B3LYP-D4/C-PCM with 12 explicit outer waters predicts that the aqueous [WO(O₂)₃]²⁻ ion (roughly pentagonal bipyramidal, singlet, ligand bound by 6 O; ligand, in any protonation state: peroxide) has an average distance between W and the ligand's coordinating O of 2.000 Å, an average W–O(oxo) bond length of 1.737 Å, a number of hydrogen bonds donated to outer-sphere water molecules of 0.00 and a hydrogen-bond number NHB (donor: outer waters, acceptor: solute) of 9.